{"formula": "ScAlF6", "sg": "R-3", "xc": "OFR2", "energy of mixing from AlF3 and ScF3 in the R-3c structure [meV/atom]": -5.197}